Crystal; Space group; Case; Theory; Result
cubic ordered Mg0.5Zn0.5La; No. 225; -; GGA-PBEsol; "lowest optical-branch frequency at the BZ center (negative for an imaginary mode) 92.90 cm⁻¹; λep 0.639; electronic mean free path at T = 300 K 2.883 nm"
hexagonal Hf2S (dihafnium sulfide); No. 194; +1.2% uniaxial strain along [11-20]; SevenNet-l3i5 (machine-learned potential); lowest optical-branch frequency at the BZ center (negative for an imaginary mode) 48.39 cm⁻¹
orthorhombic Pb2HfTiO6; No. 44; at 4 GPa; SevenNet-l3i5+D3(BJ) (machine-learned potential); lowest optical-branch frequency at the BZ center (negative for an imaginary mode) 32.28 cm⁻¹
monoclinic Sr4ZnCuO6; No. 12; -; r²SCAN; lowest optical-branch frequency at the BZ center (negative for an imaginary mode) 105.4 cm⁻¹
trirutile magnesium tantalate; -; +1.6% uniaxial strain along [110], other dimensions held; r²SCAN; lowest optical-branch frequency at the BZ center (negative for an imaginary mode) -32.70 cm⁻¹
tetragonal MgCuP; No. 129; -; GGA-PBEsol; lowest optical-branch frequency at the BZ center (negative for an imaginary mode) 123.2 cm⁻¹
trigonal Ga3AlAsSb3; No. 156; -3% uniaxial strain along [11-20], other dimensions held; GGA-PBEsol; lowest optical-branch frequency at the BZ center (negative for an imaginary mode) 34.51 cm⁻¹
hexagonal zirconium monoxide; -; +3.6% shear strain between [0001] and [1-100]; PET-OMat-S (machine-learned potential); lowest optical-branch frequency at the BZ center (negative for an imaginary mode) 191.7 cm⁻¹
wurtzite CdSe; P63mc; -; DFT-LDA; lowest optical-branch frequency at the BZ center (negative for an imaginary mode) 32.79 cm⁻¹
tetragonal ordered Mg0.5Cd0.5Te; No. 115; +1.5% biaxial strain in the (001) plane; r²SCAN; "lowest optical-branch frequency at the BZ center (negative for an imaginary mode) 48.49 cm⁻¹; Tr(κL)/3 at 300 K 6.626 W/(m K); lattice thermal conductivity κ⊥ (normal to c) at 300 K 6.975 W/(m K); κL along the c axis at 300 K 5.927 W/(m K); orientation-averaged phonon thermal conductivity at 300 K for isotopically pure material 6.811 W/(m K)"
orthorhombic YPtAg; No. 63; -; PET-OMat-S (machine-learned potential); lowest optical-branch frequency at the BZ center (negative for an imaginary mode) 64.39 cm⁻¹
triclinic Ag2ZnSnS3Se; No. 1; -; r²SCAN; lowest optical-branch frequency at the BZ center (negative for an imaginary mode) 25.56 cm⁻¹